{"formula": "In₃GaB₄As₆Sb₂", "sg": "P1", "xc": "r²SCAN", "average volume per atom [Å³/atom]": 20.9}